formula  symmetry  case  theory  remark  ω_max(Γ) [cm-1]
GaFe5V4  P4/mmm  -  PET-OMat-S (machine-learned potential)  without LO-TO splitting  318
CdAsP  R3m  -  PBEsol  without LO-TO splitting  317
Cd2SnMgO4  Imm2  -  MACE-MPA-0 (machine-learned potential)  without LO-TO splitting  523
Sn2SrTe3  P-3m1  -  LDA  without LO-TO splitting  148
C5H12N2S  P2_1/c  under an applied pressure of 2 GPa  r2SCAN+D3(BJ)  without LO-TO splitting  3343
C3F6  P-1  under an applied pressure of 1 GPa  rVV10  without LO-TO splitting  1747
Mo3CrV8  C2/m  -  PBEsol  without LO-TO splitting  302
Al4B2N4AsP  Cm  -  r2SCAN+D3(BJ)-ATM  without LO-TO splitting  800
Te2SbAsCl2  Cm  -  HSE06+D3(BJ)  without LO-TO splitting  257
TaI3Br  C2/m  -  LDA  without LO-TO splitting  246
Co9CrSc2  P4/mmm  -  PET-OMat-S (machine-learned potential)  without LO-TO splitting  297
TiSc2CaP4  P2/m  -  MACE-MPA-0 (machine-learned potential)  without LO-TO splitting  359
C20H10N4S2  P-1  under an applied pressure of 2 GPa  r2SCAN+D3(BJ)  without LO-TO splitting  3247
Au3PS4  P-43m  -  r2SCAN  without LO-TO splitting  423
Zr2MoHfSi4  Pmmm  -  HSE06  without LO-TO splitting  389
V2Si2O7  Fd-3m  -  PBEsol  without LO-TO splitting  915
C6H4N2Se  P21/c  -  rVV10  without LO-TO splitting  3120
Fe2PdB2  P4/mbm  -  LDA  without LO-TO splitting  698
TiSn3SSe7  Cm  -  rVV10  without LO-TO splitting  315
C20H8Cl4N2  P2_1/c  under an applied pressure of 4 GPa  rVV10  without LO-TO splitting  3186
Heusler InNi2U  -  (001) plane strained biaxially by +3.6%  BEEF-vdW  without LO-TO splitting  158
C28H14Cl2N4  P-1  +2.25% biaxial (001) strain at constant perpendicular cell length  r2SCAN+D3(BJ)  without LO-TO splitting  3201
Hg2Zn3SeTe4  R3m  -  Stillinger-Weber (force field)  without LO-TO splitting  294
Ir3PtZr2Si4  P-4m2  -  PET-OMat-S (machine-learned potential)  without LO-TO splitting  500